Computed values

crystal  symmetry  method  remark  result
La2Ni2GaAs  P-6m2  SevenNet-l3i5 (machine-learned potential)  -  second-order elastic constant C44 29.49 GPa; ν_VRH 0.381; polycrystalline longitudinal sound velocity 3.991 km s⁻¹; transverse sound velocity v_t of the polycrystalline aggregate 1.749 km s⁻¹; elastic Debye temperature θ_D 212.6 K
TaHfWMo  F-43m, No. 216  PBEsol  -  second-order elastic constant C44 61.76 GPa; ν_VRH 0.363; polycrystalline longitudinal sound velocity 4.417 km s⁻¹; transverse sound velocity v_t of the polycrystalline aggregate 2.045 km s⁻¹; elastic Debye temperature θ_D 266.6 K
Ga2Al2PBi3  P3m1, No. 156  PET-MAD-S 1.6 (machine-learned potential)  -  second-order elastic constant C44 23.67 GPa; ν_VRH 0.267; polycrystalline longitudinal sound velocity 3.749 km s⁻¹; transverse sound velocity v_t of the polycrystalline aggregate 2.113 km s⁻¹; elastic Debye temperature θ_D 227.9 K
CsCaScF6  P-6, No. 174  PET-MAD-S 1.6 (machine-learned potential)  -  second-order elastic constant C44 42.65 GPa; ν_VRH 0.329; polycrystalline longitudinal sound velocity 5.202 km s⁻¹; transverse sound velocity v_t of the polycrystalline aggregate 2.627 km s⁻¹; elastic Debye temperature θ_D 366.0 K
CaZrPt2  P4/mmm  PBEsol  -  second-order elastic constant C44 35.91 GPa; intraband plasma frequency ω_p (isotropic average) 5.074 eV; in-plane Drude plasma frequency 5.335 eV; bare c-axis plasma frequency ω_p,c 4.505 eV; ⟨ρλ⟩ (orientational average) 11.90 10⁻¹⁶ Ω m²; bulk resistivity × MFP, basal plane 11.60 10⁻¹⁶ Ω m²
Y6TeS12  R-3, No. 148  r2SCAN  -  second-order elastic constant C44 26.29 GPa; ν_VRH 0.344; polycrystalline longitudinal sound velocity 5.135 km s⁻¹; transverse sound velocity v_t of the polycrystalline aggregate 2.505 km s⁻¹; elastic Debye temperature θ_D 290.8 K
SrBe2P2  P-3m1, No. 164  PET-OMat-S (machine-learned potential)  -  second-order elastic constant C44 50.60 GPa; ν_VRH 0.198; polycrystalline longitudinal sound velocity 6.761 km s⁻¹; transverse sound velocity v_t of the polycrystalline aggregate 4.149 km s⁻¹; elastic Debye temperature θ_D 525.2 K
Ba2Cd3Ge  R-3m, No. 166  PET-MAD-S 1.6 (machine-learned potential)  -  second-order elastic constant C44 20.64 GPa; ν_VRH 0.276; polycrystalline longitudinal sound velocity 3.048 km s⁻¹; transverse sound velocity v_t of the polycrystalline aggregate 1.695 km s⁻¹; elastic Debye temperature θ_D 184.2 K
ScPd2Ga  P4/mmm, No. 123  PET-OMAD-S (machine-learned potential)  -  second-order elastic constant C44 37.95 GPa; ν_VRH 0.392; polycrystalline longitudinal sound velocity 4.370 km s⁻¹; transverse sound velocity v_t of the polycrystalline aggregate 1.840 km s⁻¹; elastic Debye temperature θ_D 246.5 K
Mg6ZnGa  I4/mmm, No. 139  SevenNet-0 (machine-learned potential)  -  second-order elastic constant C44 10.93 GPa; ν_VRH 0.406; polycrystalline longitudinal sound velocity 4.283 km s⁻¹; transverse sound velocity v_t of the polycrystalline aggregate 1.705 km s⁻¹; elastic Debye temperature θ_D 209.1 K
ScHfIr2  P4/mmm, No. 123  SevenNet-l3i5 (machine-learned potential)  -  second-order elastic constant C44 44.38 GPa; ν_VRH 0.428
CdHg3Zn2Te6  P3m1, No. 156  Stillinger-Weber (force field)  -  second-order elastic constant C44 14.11 GPa; ν_VRH 0.336; polycrystalline longitudinal sound velocity 3.146 km s⁻¹; transverse sound velocity v_t of the polycrystalline aggregate 1.564 km s⁻¹; elastic Debye temperature θ_D 164.9 K
ordered Ba0.5Ca0.5Si2  P-3m1, No. 164  PET-OMat-S (machine-learned potential)  -  second-order elastic constant C44 45.03 GPa; ν_VRH 0.238; polycrystalline longitudinal sound velocity 5.350 km s⁻¹; transverse sound velocity v_t of the polycrystalline aggregate 3.138 km s⁻¹; elastic Debye temperature θ_D 361.7 K
Ti4AuCu  P4/mmm, No. 123  PET-OMat-S (machine-learned potential)  -  second-order elastic constant C44 82.49 GPa; ν_VRH 0.310; polycrystalline longitudinal sound velocity 5.049 km s⁻¹; transverse sound velocity v_t of the polycrystalline aggregate 2.648 km s⁻¹; elastic Debye temperature θ_D 347.8 K
Hg2OTe  I-42d, No. 122  SevenNet-l3i5 (machine-learned potential)  doubtful: it relaxed to a cell whose proportions differ from the given one's by over 8%  second-order elastic constant C44 6.69 GPa; ν_VRH 0.456; polycrystalline longitudinal sound velocity 2.776 km s⁻¹; transverse sound velocity v_t of the polycrystalline aggregate 0.786 km s⁻¹; elastic Debye temperature θ_D 90.63 K
In2Ga2STe3  P3m1, No. 156  PET-OMAD-S+D3(BJ) (machine-learned potential)  -  second-order elastic constant C44 12.82 GPa; ν_VRH 0.277
WMo7  I4/mmm  EAM (force field)  -  second-order elastic constant C44 118.2 GPa; ν_VRH 0.302; polycrystalline longitudinal sound velocity 6.312 km s⁻¹; transverse sound velocity v_t of the polycrystalline aggregate 3.364 km s⁻¹; elastic Debye temperature θ_D 447.0 K
W2Al  I4/mmm  MACE-MPA-0 (machine-learned potential)  -  second-order elastic constant C44 79.36 GPa; ν_VRH 0.338; polycrystalline longitudinal sound velocity 5.076 km s⁻¹; transverse sound velocity v_t of the polycrystalline aggregate 2.508 km s⁻¹; elastic Debye temperature θ_D 336.6 K
Pd5AlGe  P4/mmm  MACE-MPA-0 (machine-learned potential)  -  second-order elastic constant C44 74.62 GPa; ν_VRH 0.331; polycrystalline longitudinal sound velocity 4.920 km s⁻¹; transverse sound velocity v_t of the polycrystalline aggregate 2.470 km s⁻¹; elastic Debye temperature θ_D 330.0 K
CdGa2O4  P-42m, No. 111  PET-OMAD-S (machine-learned potential)  -  second-order elastic constant C44 26.96 GPa; ν_VRH 0.391
YRh3P  I4mm  PET-OMAD-S (machine-learned potential)  -  second-order elastic constant C44 56.95 GPa; ν_VRH 0.346; polycrystalline longitudinal sound velocity 5.352 km s⁻¹; transverse sound velocity v_t of the polycrystalline aggregate 2.595 km s⁻¹; elastic Debye temperature θ_D 344.8 K
HgGa4P4Se  R3m, No. 160  PET-MAD-S 1.6 (machine-learned potential)  -  second-order elastic constant C44 34.33 GPa; ν_VRH 0.263; polycrystalline longitudinal sound velocity 4.896 km s⁻¹; transverse sound velocity v_t of the polycrystalline aggregate 2.777 km s⁻¹; elastic Debye temperature θ_D 329.7 K
AuGaO2  R-3m, No. 166  MACE-MPA-0 (machine-learned potential)  -  second-order elastic constant C44 31.61 GPa; ν_VRH 0.337; polycrystalline longitudinal sound velocity 4.479 km s⁻¹; transverse sound velocity v_t of the polycrystalline aggregate 2.223 km s⁻¹; elastic Debye temperature θ_D 318.8 K
Ga2Y3N5  R3m, No. 160  MACE-MPA-0 (machine-learned potential)  -  second-order elastic constant C44 14.26 GPa; ν_VRH 0.385; polycrystalline longitudinal sound velocity 5.166 km s⁻¹; transverse sound velocity v_t of the polycrystalline aggregate 2.233 km s⁻¹; elastic Debye temperature θ_D 297.9 K
CdAg2SnS4  I-4, No. 82  PET-OMat-S (machine-learned potential)  -  second-order elastic constant C44 20.67 GPa; ν_VRH 0.366; polycrystalline longitudinal sound velocity 3.838 km s⁻¹; transverse sound velocity v_t of the polycrystalline aggregate 1.767 km s⁻¹; elastic Debye temperature θ_D 202.0 K
Ni2AuSn  Fm-3m  r2SCAN  -  second-order elastic constant C44 70.79 GPa; ν_VRH 0.419
MgAgZn  P-6m2, No. 187  PET-MAD-S 1.6 (machine-learned potential)  -  second-order elastic constant C44 26.96 GPa; ν_VRH 0.285; polycrystalline longitudinal sound velocity 4.371 km s⁻¹; transverse sound velocity v_t of the polycrystalline aggregate 2.396 km s⁻¹; elastic Debye temperature θ_D 307.6 K
Ru4NiAl5  P4/mmm, No. 123  PET-OMat-S (machine-learned potential)  -  second-order elastic constant C44 113.8 GPa; ν_VRH 0.278; polycrystalline longitudinal sound velocity 6.474 km s⁻¹; transverse sound velocity v_t of the polycrystalline aggregate 3.591 km s⁻¹; elastic Debye temperature θ_D 502.7 K
Ga4NAs2Sb  I-4  PET-MAD-S 1.6 (machine-learned potential)  -  second-order elastic constant C44 57.23 GPa; ν_VRH 0.253; empirically estimated Vickers hardness 6.656 GPa; polycrystalline longitudinal sound velocity 4.846 km s⁻¹; transverse sound velocity v_t of the polycrystalline aggregate 2.786 km s⁻¹; elastic Debye temperature θ_D 335.9 K
ZrPtZn  P-62m, No. 189  SevenNet-0 (machine-learned potential)  -  second-order elastic constant C44 23.08 GPa; ν_VRH 0.447; polycrystalline longitudinal sound velocity 3.795 km s⁻¹; transverse sound velocity v_t of the polycrystalline aggregate 1.174 km s⁻¹; elastic Debye temperature θ_D 152.7 K
In2Al3P4As  R3m  GFN1-xTB (tight binding)  -  second-order elastic constant C44 21.61 GPa; ν_VRH 0.330; empirically estimated Vickers hardness 3.850 GPa; polycrystalline longitudinal sound velocity 5.280 km s⁻¹; transverse sound velocity v_t of the polycrystalline aggregate 2.658 km s⁻¹; elastic Debye temperature θ_D 310.1 K
Pd2CuAu  P4/mmm, No. 123  EAM (force field)  -  second-order elastic constant C44 66.73 GPa; ν_VRH 0.391; polycrystalline longitudinal sound velocity 4.036 km s⁻¹; transverse sound velocity v_t of the polycrystalline aggregate 1.706 km s⁻¹; elastic Debye temperature θ_D 234.5 K